When a 2D form of ordered GeSe0.5Te0.5 is calculated with r2SCAN (remark: doubtful), the E_vac − E_CBM is 3.5 eV.
When a (1 1 0) slab of KBaHgSb (F-43m) (5.8 Å slab) is calculated with r2SCAN, the surface energy γ is 0.3 J m-2.
When stannite Cu2CdSiTe4 (I-42m) is calculated with r2SCAN+D3(BJ), the calculated largest energy gap near the Fermi level is 0.736 eV and the calculated energy gap between occupied and unoccupied states is 0.736 eV.
We ran rVV10 on ScInSnF6 (P3) and found that its K0 is 20 GPa.
We ran r2SCAN+SOC on a neutral W-site vacancy (v_W) (site 1 of 3) in VW3CN3 (P3m1) (pure-element reservoirs, 32-atom supercell) and found that its E_form is 2.1 eV.
When Sn substituting for Ni in NiAl3 (Pnma) (1 in 8) is calculated with PBEsol (remark: doubtful), the energy of substitution is 3.5 eV.
When MgCdZn4O6 (C2/m) is calculated with r2SCAN, the cell length a is 13.37 angstrom, the length of lattice vector b is 3.070 angstrom, the cell parameter along the c axis is 6.195 angstrom, the crystal density is 6.643 g/cm3, the nearest-neighbor distance averaged over all atoms is 2.099 angstrom and the β angle of the conventional unit cell is 103.6 °.
We ran r2SCAN on TaPt2Ni (Pmmn) and found that its DOS near EF (about ±0.4 eV) is 0.529 states/eV per atom.
We ran PET-OMAD-S (machine-learned potential) on Ru5Pt4 (I4/mmm) and found that its Hill shear modulus is 161.8 GPa, its Young's modulus E in the Hill approximation is 410.4 GPa, its elastic stiffness coefficient c11 is 516.4 GPa, its elastic stiffness coefficient c12 is 172.3 GPa, its elastic stiffness coefficient c13 is 197.7 GPa and its elastic stiffness coefficient c33 is 486.2 GPa.
We ran HSE06 on Lu at the Sc position (Lu_Sc) in strontium scandate (Cmcm) (1 out of 12) and found that its energy of substitution is 0.3 eV.
We ran vdW-DF on K at the La position (K_La) (3-fold site) in La7Pt2Te2 (Imm2) (1 out of 21) and found that its DOS near EF (about ±0.4 eV) is 1.092 states/eV per atom.
When a neutral native Ge interstitial (Ge_i) in SnGe13 (Imm2) (28-atom host supercell) is calculated with PBEsol, the DOS near EF (about ±0.4 eV) is 0.274 states/eV per atom.
When Mg2Fe3P (R-3m) is calculated with r2SCAN (remark: not the ground state), the cell length a is 4.959 angstrom and the cell parameter along the c axis is 11.36 angstrom.
When a (1 1 0) slab of Mn2FeGe (F-43m) (6.0 Å slab) is calculated with r2SCAN, the magnetic moment per atom is 2.5 Bohr magnetons per atom.
When Si at the Al position (Si_Al) (10-fold site) in ScV4Al8 (I4/mmm) (1 out of 16) is calculated with r2SCAN, the DOS near EF (about ±0.4 eV) is 0.576 states/eV per atom.
We ran r2SCAN on a (1 0 0) slab of Sc2MnGe2 (P4/mbm) (13.0 Å slab) (remark: not the ground state) and found that its surface energy γ is 1.6 J m-2.
We ran rVV10 on a 2D form of MnSnS4 (P2/m) (2-layer) and found that its nearest-neighbor distance averaged over all atoms is 2.427 angstrom, its thickness t measured between outermost atomic centres is 8.432 angstrom and its average spacing between adjacent layers is 5.580 angstrom.
We ran PBEsol on neutral Ag on the Ti site (Ag_Ti) (site 1 of 2) in Ti3AgS6 (P-31c) (40-atom host supercell) and found that its DOS near EF (about ±0.4 eV) is 0.424 states/eV per atom.
We ran PBEsol on Mn substituting for Bi (site 1 of 2) in monoclinic BaBiO3 (C2/m) (1 in 6) and found that its energy of substitution is -1.4 eV.
We ran r2SCAN on Ga6NSb3As2 (Pm) and found that its formation energy is -0.1 eV/atom.
When a (1 1 0) slab of Ag2GeSiS4 (Pmn21) (10.3 Å slab) is calculated with LDA, the E_vac − E_CBM is 3.8 eV.
We ran r2SCAN+D3(BJ)-ATM on neutral Pt on the Se site (Pt_Se) (site 9 of 9) in VPt4SSe9 (P3m1) (45-atom host supercell) and found that its DOS near EF (about ±0.4 eV) is 0.237 states/eV per atom, its spin polarisation of the electronic states near the Fermi level is 46.88 %, its M_tot per cell is 3.928 μB and its maximum spin magnetic moment on a single atom is 1.564 μB.
When Zr6CuGe2 (P-62m) is calculated with r2SCAN, the crystal density is 6.982 g/cm3, the nearest-neighbor distance averaged over all atoms is 2.788 angstrom, the cell length a is 7.530 angstrom, the cell parameter along the c axis is 3.662 angstrom and the average distance from Ge to its 9 nearest neighbors is 2.899 angstrom.
When a neutral O-site vacancy (V_O) (site 1 of 5) in ordered Hf0.5Zr0.5O2 (I41md) (24-atom host supercell) is calculated with r2SCAN, the calculated largest energy gap near the Fermi level is 3.024 eV and the calculated energy gap between occupied and unoccupied states is 1.371 eV.
When a (1 0 0) slab of ordered Hg0.5Zn0.5Se (Pna21) (14.3 Å slab) is calculated with BLYP+D3, the VBM depth below vacuum is 5.3 eV.
We ran r2SCAN+rVV10 on a (11-20) slab of MnPbTeO6 (P312) (5.1 Å slab) (remark: not the ground state; doubtful: it includes the strain energy of another functional's geometry) and found that its surface energy γ is 1.2 J m-2.
When U2CrN3 (Immm) is calculated with PBEsol, the magnetic moment per atom is 0.3 Bohr magnetons per atom.
We ran LDA+U on a neutral native In interstitial (In_i) in InCrGaF6 (C2) (27-atom host supercell) and found that its M_tot per cell is 11 μB and its maximum spin magnetic moment on a single atom is 3.755 μB.
When a (1 0 0) slab of Y3ZnN (Cmcm) (3.5 Å slab) is calculated with r2SCAN, the calculated VBM–CBM gap is 0.0 eV.
When a neutral Nb-site vacancy (V_Nb) in Ta2Nb2Mn (I4/mmm) (25-atom host supercell) is calculated with HSE06, the DOS near EF (about ±0.4 eV) is 0.674 states/eV per atom.
When Sn substituting for Si in MgRuRhSi (F-43m) (1 in 8) is calculated with r2SCAN, the energy of substitution is 1.2 eV.
We ran rVV10 on a neutral Cu interstitial in Ta2W2SSe7 (Pm) (24-atom cell, from the pure elements) and found that its E_form is 0.1 eV.